r²SCAN run on HfSiW in Fmmm finished: phonon-limited resistivity at 300 K = 47.2 μΩ cm
HSE06 run on TaAuCuZn in F-43m finished: formation energy = 0.06 eV per atom